First-principles data

orthorhombic Na2TiAs2 (space group Ibam) was studied in PBEsol, where its formation energy per atom equals -0.52 eV/atom. Within r²SCAN+rVV10, Ba12MoSn2SbP12 (space group P1) is found to have a formation energy per atom of -1.06 eV/atom. orthorhombic AgInZrSe2S2 (space group Imma) was studied in r2SCAN, where its formation energy per atom equals -0.99 eV/atom. rhombohedral Sc3Hf11C13 (space group R-3m) was studied in r2SCAN, where its formation energy per atom equals -0.96 eV/atom.